| crystal | space group | method | electrons per atom (filled shells, Cs 5p) | band centre from the valence band top (filled shells, Cs 5p) [eV] | electrons per atom (filled shells, Rb 4p) | band centre from the valence band top (filled shells, Rb 4p) [eV] | electrons per atom (filled shells, K 3p) | band centre from the valence band top (filled shells, K 3p) [eV] |
|---|---|---|---|---|---|---|---|---|
| CsRb$_{2}$K$_{3}$F$_{6}$ | C2/m | r2SCAN | 5.9 | -5.16 | 6.0 | -7.59 | 6.0 | -9.94 |